[PW91] PbMgN2 (P3m1, trigonal), under 12 GPa pressure: computed electronic band gap = 0.0 eV
[hybrid DFT (HSE06)] Cr2CN (P4/mmm): computed electronic band gap = 0.0 eV